{"formula": "monoclinic CsLiCeS3", "sg": "P2_1/m", "xc": "r2SCAN+rVV10", "bulk over shear modulus": 1.74, "longitudinal sound speed [km/s]": 3.72, "transverse sound speed [km/s]": 2.12, "mean sound speed [km/s]": 2.36, "Debye temperature [K]": 230, "minimum lattice thermal conductivity [W/(m K)]": 0.47}
{"formula": "tetragonal MoPt2Ag", "sg": "P4/mmm", "xc": "r2SCAN", "wavelength (dip in reflectance) [nm]": 580, "reflectance (dip in reflectance) [%]": 58}